First-principles data

60°-aligned MoS₂ (bottom)/WS₂ (top) heterobilayer with stacking order AbA-BaB, sites lettered from the bottom, anions in capitals, strained to a common lattice, in an applied vertical field D/ε0, positive upward, atoms held fixed, steps are vacuum above minus below, without the applied field's own drop by rev-vdW-DF2 (remark: not checked against measurements) → electrostatic potential step at -2 V/nm -2045.0 mV, electrostatic potential step at -1 V/nm -1005.0 mV, electrostatic potential step at -0.4 V/nm -381.1 mV, electrostatic potential step at 0 V/nm 34.8 mV, electrostatic potential step at 0.4 V/nm 450.7 mV, electrostatic potential step at 1 V/nm 1074.8 mV